Calculated properties

formula	space group	case	method	remark	result
Ba3Te2O9	P63/mmc	As on Te's site, in the growth that favours it most	r2SCAN with HSE06 band edges	further charges may be stable	energy of formation for net charge 0 with the electron chemical potential at the VBM 2.56 eV; energy of formation for net charge -1 with the electron chemical potential at the VBM 4.08 eV
iridium pernitride (IrN2)	No. 14	193Ir Mössbauer spectrum	r2SCAN meta-GGA	-	quadrupolar splitting for Ir -4.58 mm/s; iridium electric field gradient (Vzz) -27.8 ×10²¹ V/m²; asymmetry parameter of the electric field gradient at Ir 0.66
γ′-gallium(II) selenide	-	holes	HSE06 with spin–orbit coupling	-	S (900 K, doping 1e+20 cm⁻³) 188 μV/K
CsAu(NH3)	No. 15	-	r2SCAN meta-GGA	-	absolute value of the nuclear quadrupole coupling constant of gold 223 MHz; highest NQR transition frequency for Au 119 MHz
praseodymium orthotantalate (PrTaO4)	No. 14	-	r2SCAN meta-GGA	-	hole–LO-phonon Fröhlich coupling αh 4.76; polaron binding energy Ep (holes) 356 meV
NaSr2AmTi4O12	No. 111	-	r2SCAN meta-GGA	-	number of electrons in occupied 6d states per Am atom 1.1; centroid of the occupied Am 6d PDOS (E_VBM = 0) -4.19 eV; number of electrons in occupied 5f states per Am atom 6.2; centroid of the occupied Am 5f PDOS (E_VBM = 0) -0.77 eV; number of electrons in occupied 3d states per Ti atom 2.0; centroid of the occupied Ti 3d PDOS (E_VBM = 0) -4.45 eV
CeSiI	No. 164	-	r2SCAN+rVV10	-	silicon electric field gradient (Vzz) -3.81 ×10²¹ V/m²; asymmetry parameter of the electric field gradient at Si 0.05; iodine electric field gradient (Vzz) 4.31 ×10²¹ V/m²; asymmetry parameter of the electric field gradient at I 0.12; absolute value of the nuclear quadrupole coupling constant of iodine 71.8 MHz; highest NQR transition frequency for I 21.5 MHz
C17H15N3O4S	No. 2	Cl-on-O substitution, Wyckoff position 2i (0.48, 0.56, 0.74)	r2SCAN+rVV10 with HSE06 band edges	-	Ec − ε(-1/0) 0.42 eV